Calculated properties

bare Mo(110), surface Mo atom (bonded to 10 Mo, and to C of the adsorbate; level with the adsorbate-free surface's top heavy atom) beside intact adsorbed CF3COOH, coverage 0.89 per nm²; r2SCAN+rVV10; shortest bond length Mo-Mo 2.66 Å; longest bond length Mo-Mo 3.28 Å; bond length Mo-C (to the adsorbate) 2.21 Å